r²SCAN+SOC run on (1 0 0) YRh₂Zn₄ surface [P4₂/mnm], thickness t = 7.4 Å (remark: doubtful: it includes the strain energy of another functional's geometry) finished: surface energy = 1.60 J/m2
HISS run on TaW2Mo5 [P42/mmc] finished: theoretical band gap = 0.00 eV
HSE06 run on Ga3Al3PAs5 [Pm] finished: theoretical widest gap near the Fermi level = 2.036 eV, theoretical gap between filled and empty levels = 2.036 eV
TM run on ordered ZnGe₀.₅Si₀.₅As₂ [I4̄2m], substitutional Ga on the Si site (Ga_Si), 1 of 4 replaced (remark: doubtful: it includes the strain energy of another functional's geometry) finished: substitution energy = -0.19 eV
SevenNet-0 (machine-learned potential) run on (1 1 0) PdAsO₄ surface [I4₁md], thickness t = 9.2 Å finished: surface energy = 0.31 J/m2
MVS run on Li₂AgAsSe₄ [I4̄2m] finished: theoretical band gap = 1.32 eV
PBEsol run on TiFeP [P-62m], (10-10) surface, 20.4 Å film finished: magnetic moment = 0.12 μB/atom
LDA run on PdAu₃Cu₄Sn₄ [I4mm] (remark: doubtful: it includes the strain energy of another functional's geometry) finished: formation energy = -0.13 eV/atom